compound	space group	case	functional	Eu IS vs. EuF₃ [mm/s]	Eu quadrupole interaction eQV_zz [mm/s]	principal EFG component Vzz at the Eu site [×10²¹ V/m²]	quadrupole asymmetry parameter for europium
CaEuI₄	P2/m	151Eu nuclear gamma resonance (NGR) spectrum	r2SCAN+rVV10	-13.2	2.57	2.04	0.72